We ran DD-RSH-CAM with spin-orbit coupling on Cs3BiCl6 (Fm-3m) and found that its calculated excess of the smallest direct bandgap over the fundamental bandgap at the DD-RSH-CAM level is 0.00 eV.
We ran DD-r2SCANH with spin-orbit coupling on CaAlTaO5 (C2/c) and found that its DD-r²SCANH E_g(min. direct) − E_g(fundamental) is 0.07 eV.
We ran DFT-r2SCAN on NbMoB₄ (Immm) and found that its root-mean-square Fermi speed ⟨v_F²⟩^(1/2) is 6.07 10⁵ m/s.
When α-mercury(I) molybdate is calculated with r2SCAN+rVV10, the magnetic moment is 0.00 Bohr magnetons per atom.
When NdPaO₄ (I4₁/amd) is calculated with DFT-r2SCAN (remark: without LO-TO splitting), the maximum zone-center phonon frequency (no LO-TO splitting) is 638 cm⁻¹.
When antimony telluride iodide (C2/m) is calculated with an independent-particle absorption spectrum (r2SCAN+rVV10, shifted to G0W0's gap), the absorption coefficient at 1064 nm is 0.00 per μm, the birefringence at 1064 nm is 0.667, the refractive index at a wavelength of 1064 nm is 3.53 and the calculated optical absorption edge minus bandgap is 0.45 eV.
When Hg₂ZnCl₄ (Pnma) is calculated with the Bethe-Salpeter equation (on r2SCAN's bands), the lowest singlet exciton binding energy from the Bethe–Salpeter equation is 0.654 eV, the energy separation from S_1 to the first bright excitonic state is 0.000 meV, the energy of the first non-dark singlet exciton relative to the lowest singlet is 0.000 meV, the total oscillator strength per unit volume of the lowest-energy bright exciton is 1.31 per nm³, the oscillator strength of the first bright exciton along its strongest polarization direction is 3.9 per nm³ and the singlet–triplet exchange splitting of the lowest exciton is 510.2 meV.
We ran r2SCAN+rVV10 on KInH₄ (I4₁/a) and found that its ΔH_f is -0.12 eV atom⁻¹.
When CaAl₂ThO₆ (Pmc2₁) is calculated with DFT-r2SCAN, the ΔH_f is -3.55 eV atom⁻¹.
We ran r2SCAN+rVV10 on Ba₂Mg₂SeS₃ (Cm) and found that its volume per atom is 26.7 Å³ per atom.
When Rb₆HgSe₄ (P6₃mc) is calculated with r2SCAN+rVV10, the ρ is 4.23 g/cc, the formation energy with respect to competing phases is -34 meV/atom and the cohesive energy (E_coh) is 2.68 eV atom⁻¹. As measured, Rb6HgSe4 (P63mc) has a density of 4.19 g/cm³ (hexagonal, directly measured density).
We ran r2SCAN+rVV10 on SrLa₂ON₂ (P3m1) and found that its magnetic moment is 0.00 Bohr magnetons per atom.
We ran DFT-r2SCAN on pyrochlore Y2Ti2O7 (Fd-3m) and found that its ρ is 4.98 g/cc, its formation energy with respect to competing phases is 9 meV/atom and its cohesive energy (E_coh) is 7.05 eV atom⁻¹. Experiment gives it a density of 5.03 g/cm³ (pyrochlore, directly measured density).
We ran DFT-HSE06 on Cs2PtP2 (I4/mmm) and found that its calculated smallest direct band-gap energy E_g,dir is 1.04 eV.
When SnGeF₄ (P2₁) is calculated with DD-r2SCANH with spin-orbit coupling, the calculated energy band gap is 5.96 eV.
We ran DFT-HSE06 on YCuW₂O₈ (P2/c) and found that its calculated energy band gap is 2.45 eV.
We ran DFT-HSE06 on GaSiS (P3̄m1) and found that its volume per atom is 23.1 Å³ per atom.
We ran DFT-r2SCAN on Hf₃RuRh₂ (P3̄m1) and found that its ρ is 13.64 g/cc, its formation energy with respect to competing phases is 65 meV/atom, its cohesive energy (E_coh) is 6.90 eV atom⁻¹ and its density of states at the Fermi energy is 0.79 per eV per atom.
We ran isotropic Eliashberg theory in PBEsol on Ta₂W (I4/mmm) and found that its superconducting critical temperature T_c from the isotropic Eliashberg equations is 1.5 K.
We ran DFT-r2SCAN on Cs2LuCuBr6 (Fm-3m) and found that its magnetic moment is 0.00 Bohr magnetons per atom.
We ran DFT-r2SCAN on Cs2PoSeS (Imm2) and found that its ρ is 5.24 g/cc, its formation energy with respect to competing phases is 2 meV/atom and its cohesive energy (E_coh) is 2.81 eV atom⁻¹.
When Hg₄ScF₅ (Cmmm) is calculated with rev-vdW-DF2, the ρ is 8.05 g/cc and the formation energy with respect to competing phases is 38 meV/atom.
We ran r2SCAN+rVV10 on LiSrSb (Pnma) and found that its electron effective mass for density of states calculations is 0.62 m_e, its m*_e along the lightest axis is 0.20 m_e, its largest principal value of the conduction-band effective mass tensor is 1.24 m_e, its energy separation to the next conduction band at the CBM is 0.56 eV, its hole DOS mass is 0.41 m_e and its hole effective mass in the lightest direction is 0.18 m_e.
We ran DFT-PBE on LaIrGe (P6̄m2) and found that its ρ is 9.84 g/cc, its formation energy with respect to competing phases is 56 meV/atom, its cohesive energy (E_coh) is 5.88 eV atom⁻¹ and its density of states at the Fermi energy is 1.11 per eV per atom.